compound & space group & system & theory & remark & result \\
\hline
CdTl$_2$GeTe$_4$ & #121 & (110) facet, terminated by half a plane of Tl over Te & r²SCAN+rVV10 & - & surface energy per unit area 0.3 J m-2 \\
In$_2$AsP & #115 & V$_\text{P}$ & r²SCAN+rVV10 with HSE06 band edges & further charges may be stable & PL FWHM (300 K, hole capture, initial charge -1) 0.24 eV \\
Zn$_2$SeS & #115 & V$_\text{S}$, optimal growth conditions for forming the defect & r²SCAN with HSE06 band edges & further charges may be stable & formation energy in the +2 charge state with the Fermi level at the valence band maximum -0.85 eV; formation energy in the +1 charge state with the Fermi level at the valence band maximum 1.09 eV; formation energy in the 0 charge state with the Fermi level at the valence band maximum 2.11 eV; formation energy in the -1 charge state with the Fermi level at the valence band maximum 4.62 eV; formation energy in the -2 charge state with the Fermi level at the valence band maximum 7.01 eV \\
C$_{10}$H$_8$Br$_4$CdN$_2$ & #14 & (11-2) facet, terminated by Br (out of HBr$_2$) over C$_3$H$_3$Br (out of C$_5$H$_4$Br), C$_2$NH$_2$ (out of C$_3$NH$_2$), CdC$_3$H$_2$Br (out of CdC$_4$H$_2$Br$_2$), C$_2$NH (out of C$_3$NH$_2$), C$_5$H$_3$Br (out of C$_5$H$_4$Br) and N, from the bulk band edges & HSE & - & ionization potential 7.0 eV \\
Y3PdPt2In3 & P-62m & (10-10) surface, ending in half a plane of In over Pt & r²SCAN & - & work function φ 3.9 eV \\
CuZr$_2$Sb$_3$ & #115 & (001) facet, terminated by Sb over Zr & r²SCAN & - & average surface stress (f$_{xx}$ + f$_{yy}$)/2 (positive in tension) 0.6 N/m \\
Cu$_2$SrO$_3$ & #65 & (001) facet, terminated by half a plane of Sr over Cu$_2$O$_3$, from the bulk band edges & HSE & - & ionization potential 2.8 eV \\
CoFe$_{14}$Ge & #65 & (110) facet, terminated by 4 Fe over Fe$_3$Co & r²SCAN & - & work function φ 4.0 eV \\
MgSrSbF & #129 & (101) facet, terminated by Sb over MgF, from the bulk band edges & r²SCAN & - & E$_{vac}$ − E$_{CBM}$ 3.5 eV \\
kesterite-type SnZnCu$_2$S$_4$ & - & N$_\text{S}$ & DD-RSH-CAM & - & (−1/0) charge transition level above the VBM 1.15 eV; (−1/0) charge transition level below the CBM 0.59 eV \\
CaFe$_{0.25}$Mg$_{0.75}$Si$_2$O$_6$ & #15 & random solid solution & r²SCAN+U & - & mean absolute spin magnetic moment within Fe atomic spheres 3.46 Bohr magnetons \\
monoclinic ZrO$_2$ & #14 & Y$_\text{Zr}$-Ga$_\text{Zr}$ associate & HSE & - & binding energy E$_b$ (Fermi level in the middle of the gap, energy cost of separating the pair) 0.03 eV; binding energy E$_b$ (Fermi level at the conduction band minimum, energy cost of separating the pair) 0.03 eV \\
AlGaP$_2$ & #122 & V$_\text{P}$ & DD-RSH-CAM & further charges may be stable & (+1/+3) charge transition level above the VBM 0.36 eV; (+1/+3) charge transition level below the CBM 2.04 eV; (−1/+1) charge transition level above the VBM 1.55 eV; (−1/+1) charge transition level below the CBM 0.85 eV \\
(As$_{0.9585}$Ni$_{0.0415}$)$_2$Se$_3$ & #14 & random solid solution & r²SCAN+rVV10 & - & enthalpy of formation -0.1 eV atom⁻¹ \\
β-Ga$_2$O$_3$ & - & Bi$_\text{Ga}$, atomic position 4i: 0.34, 0, 0.19 & r²SCAN with HSE06 band edges & further charges may be stable & PL FWHM (300 K, hole capture, initial charge 0) 0.61 eV \\
NiMgGeO$_4$ & #227 & random solid solution & r²SCAN+U & - & V/N 10 Å³/atom \\